Calculated properties

[r2SCAN+rVV10] Ca6 Hf1 O8 (Fm-3m, No. 225), neutral V_Ca center: ΔM_tot per vacancy = 1.97 μB
[r2SCAN+rVV10] telluronevskite (Bi3TeSe2) (P-3m1, No. 164), neutral V_Bi center: ΔM_tot per vacancy = 0.00 μB
[DFT-r2SCAN] Ag1 Mg1 Y1 (P-62m, No. 189), neutral V_Y center: ΔM_tot per vacancy = 0.00 μB
[DFT-HSE06] Ag1 Al1 Hg2 S4 (I-42m, No. 121), neutral V_S center: ΔM_tot per vacancy = 0.00 μB
[r2SCAN+rVV10] CsYZnTe3 (Cmcm), neutral Zn vacancy: ΔM_tot per vacancy = 1.02 μB
[r2SCAN+rVV10] Al2 Ba2 Mg15 (C2/m, No. 12), neutral V_Mg center: ΔM_tot per vacancy = 0.00 μB
[DFT-r2SCAN] TiTcN2 (Pmmn), neutral N vacancy: ΔM_tot per vacancy = 0.00 μB
[r2SCAN+rVV10] As2Te2S (R-3m), neutral S vacancy: ΔM_tot per vacancy = 0.00 μB
[r2SCAN+rVV10] K2 S7 Sb4 (C2/c, No. 15), neutral V_S center: ΔM_tot per vacancy = 0.00 μB
[DFT-r2SCAN] B2 Be1 Na2 O5 (C2/c, No. 15), neutral V_Be center: ΔM_tot per vacancy = 0.00 μB
[DFT-r2SCAN] Fe1 Mn2 N1 Zn1 (P4/mmm, No. 123), neutral V_N center: ΔM_tot per vacancy = 1.22 μB
[r2SCAN+rVV10] ordered CdTe0.8Se0.2 (I-4, No. 82), neutral V_Se center: ΔM_tot per vacancy = 0.00 μB
[r2SCAN+rVV10] Bi6 O12 Te1 (R-3, No. 148), neutral V_O center: ΔM_tot per vacancy = 0.00 μB
[DFT-r2SCAN] ScMnPt2 (I4/mmm), neutral Mn vacancy: ΔM_tot per vacancy = -4.99 μB
[r2SCAN+rVV10] SrGdCuSe3 (Pnma), neutral Se vacancy: ΔM_tot per vacancy = 0.00 μB
[DFT-r2SCAN] Fe2 Ge1 O5 (P-1, No. 2), neutral V_O center: ΔM_tot per vacancy = 0.62 μB
[DFT-r2SCAN] Ga3AlN4 (Pm), neutral Ga vacancy: ΔM_tot per vacancy = 3 μB
[r2SCAN+rVV10] As1 Cd1 In3 Te4 (P1, No. 1), neutral V_Cd center: ΔM_tot per vacancy = 1.28 μB
[DFT-r2SCAN] N3 Sr1 W1 (P1, No. 1), neutral V_N center: ΔM_tot per vacancy = 1 μB
[DFT-r2SCAN] Al3 Gd2 Pd1 (P63/mmc, No. 194), neutral V_Al center: ΔM_tot per vacancy = 0.38 μB
[DFT-r2SCAN] Li1 Sb1 Sr1 (Pnma, No. 62), neutral V_Sr center: ΔM_tot per vacancy = 0.00 μB
[r2SCAN+rVV10] Ag2 Cd1 Ge1 Se2 Te2 (C2, No. 5), neutral V_Ag center: ΔM_tot per vacancy = 0.00 μB
[DFT-r2SCAN] Ba3 Hf2 O7 (I4/mmm, No. 139), neutral V_Hf center: ΔM_tot per vacancy = 0.00 μB
[DFT-r2SCAN] Ca2 O8 Sn3 (C2/m, No. 12), neutral V_O center: ΔM_tot per vacancy = 0.00 μB
[r2SCAN+U] trinickel tellurate (Ni3TeO6) (R3, No. 146), neutral V_Ni center: ΔM_tot per vacancy = 0.00 μB
[r2SCAN+rVV10] Cd1 I6 Tl4 (P4/mnc, No. 128), neutral V_I center: ΔM_tot per vacancy = 1 μB
[DFT-r2SCAN] monoclinic LaTaO4 (P21/c), neutral O vacancy: ΔM_tot per vacancy = 0.00 μB
[DFT-r2SCAN] Cd4ZnS5 (R3m), neutral Zn vacancy: ΔM_tot per vacancy = 0.00 μB
[r2SCAN+rVV10] Ag2 Hg1 S1 Se3 Sn1 (Cm, No. 8), neutral V_Ag center: ΔM_tot per vacancy = 0.00 μB
[DFT-r2SCAN] HfZr2N4 (Pnma), neutral N vacancy: ΔM_tot per vacancy = 0.00 μB
[DFT-r2SCAN] manganese(IV) oxide (MnO2) (Fd-3m, No. 227), neutral V_O center: ΔM_tot per vacancy = 0.00 μB
[DFT-HSE06] LiCd2InS4 (I-42m), neutral S vacancy: ΔM_tot per vacancy = 0.00 μB